DFT results

compound  space group  case  method  remark  result
bimolecular gas-phase exchange NbI$_5$ + AlH(CH$_3$)$_2$ → NbHI$_4$ + Al(CH$_3$)$_2$I  -  -  ωB97M-V//ωB97X-D3(BJ)  -  transmission coefficient κ (Eckart tunneling, highest TS, 100 °C) 1; transmission coefficient κ (Eckart tunneling, highest TS, 200 °C) 1; transmission coefficient κ (Eckart tunneling, highest TS, 300 °C) 1; transmission coefficient κ (Eckart tunneling, highest TS, 400 °C) 1
α-AlF$_3$(01$\bar{1}$2) at the pentacoordinated surface site  -  reaction Al* + TMEDA(g) → Al(TMEDA)* (TMEDA = tetramethylethylenediamine) at a top Al atom (originally bonded to 5 F), lateral cell area of 1.92 nm²  RPBE//r2SCAN+rVV10  not checked against measurements  reaction energy of the ligand's uptake -0.22 eV
bare Ru(0001) versus amorphous SiO2 with 4.1 OH per nm²  -  initial uptake of (1-ethyl-1,4-cyclohexadiene)(ethylbenzene)ruthenium after the inhibitor butanal (100 Pa; a layer with a one-molecule gap in each cell wherever it stays), precursor at 10 Pa  transition-state theory on optB88-vdW//r2SCAN+rVV10 (no better than guessing on published processes)  r2SCAN+rVV10 missed its lab check on sticking probabilities; first steps on ideal surfaces, not a film's selectivity; one patch of a glass that a learned potential made; the limits are for a further step that takes 1 s or no time; the reference surface relaxed to a lower form; the slab has a lower form; this approach missed its lab check on selectivity; uptake on Ru(0001) is rough; uptake on SiO2 is rough  lower bound on log10(r$_{uptake}$ on Ru(0001) / r$_{uptake}$ on SiO$_2$) at 250 °C -9.3; lower bound on log10(r$_{uptake}$ on Ru(0001) / r$_{uptake}$ on SiO$_2$) at 350 °C -8.4; log10(uptake rate on Ru(0001) / uptake rate on SiO$_2$) at 250 °C, upper limit -4.7; log10(uptake rate on Ru(0001) / uptake rate on SiO$_2$) at 350 °C, upper limit -2.6
gas-phase reaction ZnMe(OH) → ZnMe + OH  -  -  PBE0-D3(BJ)  -  d$_{reactant}$(Zn-O), leaving ligand 1.769 Å; total Wiberg-Mayer bond order to the dissociating ligand 0.43; relaxed force constant (1/compliance constant) of the scissile bond 351 N/m; q$_{Bader}$(leaving ligand) in the reactant -0.65 e; vertical bond dissociation energy, electronic energy only 428 kJ mol⁻¹
clean AlN(10-10)  -  band of the twist of NH2 bonded to Al and N (mixed with the rock of NH2 bonded to Al and N; one mode per cell) at the reacting site after the step N2H4(g) → N2H3* + H* (at two bonded surface atoms (bare Al and bare N)), lateral cell size 1.2 nm²  PBEsol  not checked against measurements; the product may have lower forms  IR intensity per cell from the dynamic dipole normal to the surface 0.1 km/mol
(01$\bar{1}$4) Ru surface  P6$_3$/mmc  vicinal to (0001), no surface reconstruction  LDA on rescaled PBEsol geometries  not checked against measurements  surface energy γ 3.68 J m-2
the Al vacancy on Al/Lu-terminated L12 Al3Lu(100)  -  ideal cut, lowest-energy termination  r2SCAN  this method missed its lab check on pure metals' adatoms; uses lower magnetic states in which it wasn't relaxed  migration barrier 2.67 eV; activation energy Q for diffusion, formation plus migration, at exact stoichiometry and 300 °C 3.94 eV
Nb$_5$Ba$_2$O$_9$  P4/mmm  r2SCAN-relaxed structure  PBEsol  -  ballistic-limit conductance per cross-sectional area, current crossing the (001) plane 0.0884 ×10¹⁵ S/m²; ballistic-limit conductance per cross-sectional area, current crossing the (100) plane 0.333 ×10¹⁵ S/m²; ballistic-limit conductance per cross-sectional area, current crossing the (110) plane 0.307 ×10¹⁵ S/m²; ballistic-limit conductance per cross-sectional area, current crossing the (101) plane 0.316 ×10¹⁵ S/m²; ballistic-limit conductance per cross-sectional area, current crossing the (111) plane 0.301 ×10¹⁵ S/m²
unimolecular decomposition of AlCl2(NC4H8)(g) to AlCl(NC4H8)(g) and Cl(g)  -  ligand: pyrrolidino  PBE0-D3(BJ)//ωB97X-D3(BJ)  not checked against measurements  dissociation energy at 0 K 4.97 eV
the reaction SiF4* → SiF3* + F* on Ni/Si-terminated NiSi(111)  -  -  rev-vdW-DF2  not checked against measurements  reaction energy relative to isolated adsorbed species, without coadsorbate interactions -1.06 eV
a Si dangling bond (backed by two Si and one O) with added OH near the interface of HfO2 on Si(001)  -  0.5 Å into the Si from interface 1, the upper (001) face of Si against HfO2  HSE06  one site in one model; shallow levels aren't counted; a lower structure may be missing  q for all E$_F$ within the Si band gap 0.00 e
the reaction CH2C(C)O* → CHC(C)O* + H* on Mo(110)  -  -  r2SCAN+rVV10//rev-vdW-DF2  the same calculation in rev-vdW-DF2 missed its lab check  energy barrier for the surface reaction from the adsorbed initial state 1.05 eV